monoclinic Nb2PtGa (P21/m) | r2SCAN meta-GGA | nearest neighbours (Pt–Ga): 2.70 Å | nearest neighbours (Nb–Ga): 2.73 Å | nearest neighbours (Nb–Nb): 2.75 Å
monoclinic NaAlTi3O8 (Cm) | r2SCAN meta-GGA | nearest neighbours (Ti–O): 1.78 Å | nearest neighbours (Al–O): 1.85 Å | nearest neighbours (Na–O): 2.41 Å
Ac2NCl3 (Ibam) | r2SCAN+rVV10 | nearest neighbours (Ac–N): 2.44 Å | nearest neighbours (Ac–Cl): 3.03 Å
YFeCo (Imma) | r2SCAN meta-GGA | nearest neighbours (Fe–Co): 2.56 Å | nearest neighbours (Y–Co): 2.92 Å
cubic PuOs2 (Fd-3m) | r2SCAN meta-GGA | nearest neighbours (Os–Os): 2.67 Å | nearest neighbours (Pu–Os): 3.14 Å
tetragonal Ti2Fe2Ir2GaAl (P-4m2) | r2SCAN meta-GGA | nearest neighbours (Ir–Al): 2.57 Å | nearest neighbours (Ti–Fe): 2.57 Å | nearest neighbours (Ti–Ir): 2.57 Å | nearest neighbours (Fe–Ga): 2.58 Å
Sc2AgZn16 (R3m) | r2SCAN meta-GGA | nearest neighbours (Zn–Zn): 2.47 Å | nearest neighbours (Ag–Zn): 2.66 Å | nearest neighbours (Sc–Zn): 2.93 Å
Pd2PtCu9 (P4/mmm) | r2SCAN meta-GGA | nearest neighbours (Cu–Cu): 2.59 Å | nearest neighbours (Pd–Cu): 2.60 Å | nearest neighbours (Pt–Cu): 2.60 Å
monoclinic Ba3Au4Sb2 (C2/m) | r2SCAN+rVV10 | nearest neighbours (Au–Sb): 2.74 Å | nearest neighbours (Au–Au): 2.76 Å | nearest neighbours (Ba–Sb): 3.52 Å | nearest neighbours (Ba–Au): 3.53 Å
tetragonal Pd9AuAl2 (P4/mmm) | r2SCAN meta-GGA | nearest neighbours (Pd–Al): 2.69 Å | nearest neighbours (Pd–Pd): 2.71 Å | nearest neighbours (Pd–Au): 2.79 Å
tetragonal Cs4BiSbCl12 (I41/amd) | r2SCAN+rVV10 | nearest neighbours (Sb–Cl): 2.40 Å | nearest neighbours (Bi–Cl): 2.70 Å | nearest neighbours (Cs–Cl): 3.51 Å
triclinic Pb3Si2B6O16 (P-1) | r2SCAN meta-GGA | nearest neighbours (B–O): 1.36 Å | nearest neighbours (Si–O): 1.62 Å | nearest neighbours (Pb–O): 2.50 Å